## ZrHfSi$_2$O$_8$ (No. 82), uniaxially strained by -2% along [001]
DFT (PBE) results
mean electron mass: 9.00 m_e

## Mo$_2$Hf$_4$BN (No. 164)
r2SCAN meta-GGA results
remark: doubtful: it includes the strain energy of another functional's geometry
energy of formation: -0.4 eV/atom

## In2GaAlP4 (Cm), -3% biaxial strain in the (001) plane, other dimensions held
DFT (PBEsol) results
static permittivity: 12

## Bi$_2$Ba$_8$AsP (No. 38)
DFT (PBE) results
volume: 42 Å³/atom